DFT results

DFT (r2SCAN) run on amorphous InGaZnO4, In atom (bonded to 5 O; 3.79 Å from the defect) at an O vacancy (charge +2; the missing O was bonded to 2 In, 1 Ga and 1 Zn; nearest metals In at 2.3 Å, In at 2.3 Å, Zn at 2.5 Å, Ga at 2.9 Å and Ga at 3.2 Å) (remark: such values missed their lab check, which had only other elements; a learned potential made the glass) finished: QCC C_Q for In-115 = 271 MHz, quadrupolar asymmetry = 0.30